Calculated properties

With r2SCAN+U+rVV10, we obtain for Cu2NiO3 (P-1) a magnetic moment of 0.0 μB per atom. Calculations on CuTe2Cl (Cmce) with hybrid DFT (HSE06) yield a calculated band gap E_g of 1.4 eV. Experiment gives CuTe2Cl (P21/c) an optical gap of 1.2 eV (single crystal, 298 K, spectral reflectance). Calculations on colquiriite-type LiCaFeF6 with hybrid DFT (HSE06) yield a formation energy per atom of -3.3 eV per atom. Calculations on NdAlBi2 (P-1) with r2SCAN+rVV10 yield a V/N of 28 Å³/atom.